First-principles data

1. Ta₂SeI₆ in #2: HSE06 hybrid DFT calculated least direct gap 1.28 eV
2. Cs₄CaCdSe₄ in #50: HSE06, on r2SCAN+rVV10's cells slope of the HSE06 band gap with pressure 155 meV per GPa, HSE06 gap's slope with the logarithm of the volume -3.16 eV
3. Na₂Fe₂F₇ in #74: r2SCAN+U net magnetic moment 0.09 μB per atom [experimental value: Na2Fe2F7 (weberite-derived): saturation moment per atom = 0.0682 μB]
4. AgCaF₄ in #140: r2SCAN meta-GGA density 4.53 g/cm³, energy above competing phases -12 meV/atom, cohesive energy 4.21 eV/atom
5. ScCoAs in #62: r2SCAN meta-GGA density 6.57 g/cm³, energy above competing phases 133 meV/atom, cohesive energy 4.80 eV/atom, states at Fermi level 0.19 per eV per atom
6. Ra₄Ba₂Au₃As₃ in #164: r2SCAN+rVV10 net magnetic moment 0.00 μB per atom
7. La₂PtSi₃ in #20: r2SCAN meta-GGA volume 21.8 Å³ per atom
8. BiNbSe₂Br₅ in #22: r2SCAN+D4 volume 41.2 Å³ per atom
9. CoFe₃O₆ in #8: HSE06 hybrid DFT calculated band gap 3.16 eV
10. KNa₂Cu₃Te₃ in #187: r2SCAN+rVV10 density 4.90 g/cm³, energy above competing phases 31 meV/atom, cohesive energy 3.18 eV/atom
11. CsTlF3 in R-3: HSE06 hybrid DFT calculated band gap 3.46 eV
12. T12-silicon: HSE06 hybrid DFT calculated least direct gap 2.28 eV [experimental value: Si (diamond structure, Fd-3m): smallest direct gap = 3.35 eV (at Gamma point)]
13. KYSe2 in Fd-3m: r2SCAN meta-GGA shear modulus 29 GPa, Young's modulus 71 GPa
14. NbW₈Mo in #160: r2SCAN meta-GGA formation energy -0.03 eV per atom
15. Ra₂ZnAs₂ in #72: r2SCAN+rVV10 density 6.85 g/cm³, energy above competing phases -56 meV/atom, cohesive energy 3.28 eV/atom
16. marcasite-type ruthenium diarsenide: r2SCAN meta-GGA density 8.24 g/cm³, energy above competing phases -139 meV/atom, cohesive energy 4.46 eV/atom [experimental value: density = 8.364 g/cm³ (loellingite, 298 K)]